First-principles data

junction of two fcc Rh(111) electrodes with 12.4 H atoms per nm² between them, bottom-to-top order, close-packed directions parallel, both leads aligned by PBEsol + Landauer transport (remark: the same calculation in r2SCAN missed its lab check on sharp joins of pure metals; an idealized interface) => area-normalized resistance 0.0912 fΩ m², average reflection probability R 16.5 %, ballistic Landauer conductance per unit area 1.809 ×10¹⁵ S/m²
Σ27 (552)[1-10] symmetric tilt grain boundary in CsCl-type RuAl by PBEsol + Landauer transport (remark: the same calculation in r2SCAN missed its lab check on pure metals' clean boundaries; its magnetic state is unsure) => area-normalized resistance 1.26 fΩ m², average reflection probability R 63.5 %, ballistic Landauer conductance per unit area 0.5029 ×10¹⁵ S/m²
Mo/Mo2O5/Mo sandwich with bcc (110) leads and ~4 Å of melt-quenched Mo2O5, lowest-E of 3 small models, layers in order from the bottom up, parallel close-packed rows by LAK + Landauer transport (remark: the same calculation in r2SCAN missed its lab check on sharp joins of pure metals; a learned potential made the glass; the film has reacted with the leads) => area-normalized resistance 3.41 fΩ m², average reflection probability R 79.2 %, ballistic Landauer conductance per unit area 0.2324 ×10¹⁵ S/m²
fcc Cu(111) / Rh2Si-terminated MnP-type RhSi(101) junction, layers listed bottom to top, 20:4 commensurate supercell, up to 1.8% strain, close-packed directions misaligned by 10° between successive crystals by PBEsol + Landauer transport (remark: the same calculation in r2SCAN missed its lab check on sharp joins of pure metals; an idealized interface; sensitive to the cell, as the crystal has few channels) => area-normalized resistance 5.37 fΩ m², mean electron reflection probability for incidence from the lower Cu 89.4 %, averaged electron reflection probability from the overlying RhSi side 38.2 %, ballistic Landauer conductance per unit area 0.1188 ×10¹⁵ S/m²
asymmetric (-3 -4 1)/(1 2 -1) GB with 88° misorientation in FeB-type TiSi by LAK + Landauer transport (remark: the same calculation in r2SCAN missed its lab check on pure metals' clean boundaries; a form of nearly equal energy has another resistance; may not be converged) => area-normalized resistance 6.05 fΩ m², average probability that an electron coming from the (-3 -4 1) grain is reflected 59.1 %, average probability that an electron coming from the (1 2 -1) grain is reflected 59.3 %, ballistic Landauer conductance per unit area 0.09788 ×10¹⁵ S/m²
(11-24)[1-100] STGB in hcp Os by PBEsol + Landauer transport (remark: the same calculation in r2SCAN missed its lab check) => area-normalized resistance 1.15 fΩ m², average reflection probability R 63.0 %, ballistic Landauer conductance per unit area 0.5473 ×10¹⁵ S/m²
the D023 Al3Zr(114) / 7.7 Cl atoms per nm² / D023 Al3Zr(114) junction, listed from the bottom up, close-packed rows parallel, the two leads twinned by r²SCAN + Landauer transport (remark: this method missed its lab check on sharp joins of pure metals; an idealized interface; a lower structure may exist) => area-normalized resistance 7.80 fΩ m², average reflection probability R 74.8 %, ballistic Landauer conductance per unit area 0.09591 ×10¹⁵ S/m²
Σ17 (334)[1-10] symmetric tilt grain boundary in bcc Ta by LAK + Landauer transport (remark: the same calculation in r2SCAN missed its lab check; may include another fault beside the boundary; a lower structure may exist) => area-normalized resistance 0.714 fΩ m², average reflection probability R 53.8 %, ballistic Landauer conductance per unit area 0.7537 ×10¹⁵ S/m²
(111) twin in C54-TiSi2, a-axis shortest, c-axis longest by PBEsol + Landauer transport (remark: the same calculation in r2SCAN missed its lab check on pure metals' clean boundaries) => area-normalized resistance 1.63 fΩ m², average reflection probability R 51.1 %, ballistic Landauer conductance per unit area 0.3125 ×10¹⁵ S/m²
the asymmetric 48.2° grain boundary (5 -7 1)/(-1 -1 1) (Σ15) in fcc Al by r²SCAN + Landauer transport (remark: this method missed its lab check) => area-normalized resistance 0.354 fΩ m², average probability that an electron coming from the (5 -7 1) grain is reflected 32.4 %, average probability that an electron coming from the (-1 -1 1) grain is reflected 33.4 %, ballistic Landauer conductance per unit area 0.9284 ×10¹⁵ S/m²
interface of hexagonal close-packed ruthenium (0001) with face-centered cubic iridium (111), the lowest in energy of 3 small samples, listed from the bottom up, strained by up to 0.3%, close-packed rows parallel, with about 50% of the atoms exchanged at random between the two interfacial planes by r²SCAN + Landauer transport (remark: this method missed its lab check on sharp joins of pure metals; the mixing is imposed, and needn't be stable) => area-normalized resistance 0.320 fΩ m², mean electron reflection probability for incidence from the lower Ru 32.5 %, average probability that an electron coming from the upper Ir is reflected 40.2 %, ballistic Landauer conductance per unit area 1.137 ×10¹⁵ S/m²
(122) TB in NiSi (MnP structure) by r²SCAN + Landauer transport (remark: this method missed its lab check on pure metals' clean boundaries) => area-normalized resistance 1.53 fΩ m², average reflection probability R 47.4 %, ballistic Landauer conductance per unit area 0.3086 ×10¹⁵ S/m²
Σ27 (115)[1-10] symmetric tilt grain boundary in rock-salt TaC by r²SCAN + Landauer transport (remark: this method missed its lab check on pure metals' clean boundaries; may not be converged) => area-normalized resistance 1.96 fΩ m², average reflection probability R 66.6 %, ballistic Landauer conductance per unit area 0.3399 ×10¹⁵ S/m²
(22-43) TB in MoP (WC structure) by PBEsol + Landauer transport (remark: the same calculation in r2SCAN missed its lab check on pure metals' clean boundaries) => area-normalized resistance 2.21 fΩ m², average reflection probability R 60.5 %, ballistic Landauer conductance per unit area 0.2738 ×10¹⁵ S/m²
the Al-terminated θ-CuAl2(110) / 4 atomic planes of W2N (fcc metal with ordered N in half of its octahedral holes)(001) / Al-terminated θ-CuAl2(110) junction, listed from the bottom up, matched at 5:6:5 surface cells, strained by up to 3.7%, each crystal's close-packed rows turned from the last one's by 16° then 16° by r²SCAN + Landauer transport (remark: this method missed its lab check on sharp joins of pure metals; an idealized interface; may not be converged; a lower structure may exist) => area-normalized resistance 3.72 fΩ m², average reflection probability R 76.8 %, ballistic Landauer conductance per unit area 0.2066 ×10¹⁵ S/m²
(11-27)[1-100] STGB in hcp Ru by r²SCAN + Landauer transport (remark: this method missed its lab check; may not be converged) => area-normalized resistance 0.739 fΩ m², average reflection probability R 56.5 %, ballistic Landauer conductance per unit area 0.7647 ×10¹⁵ S/m²